Calculated properties

According to HSE, ZnCa (space group R3̄m) (remark: doubtful: it includes the strain energy of another functional's geometry) has an E_f of -0.16 eV/atom.
According to r²SCAN, neutral V_F (site 6 of 6) in a sheet of Ta₂MnF₁₂ (supercell size: 30 atoms, reference: pure elements) has a defect formation enthalpy ΔHf of 5.70 eV.
According to GGA-PBEsol, Cu₃Rh₂CoZr₃Si₆ (space group F222) has a volume per atom of 14.2 Å³/atom.
According to PET-MAD-S 1.6 (machine-learned potential), Sn_Bi in BiCuBa (space group P6₃/mmc) (1-in-8 replacement) has a ΔE_sub of 0.74 eV.